When tetragonal Ti2Ba3S7 (I4/mmm, no. 139) is calculated with r2SCAN with spin–orbit coupling, the r2SCAN+SOC band gap is 0.10 eV.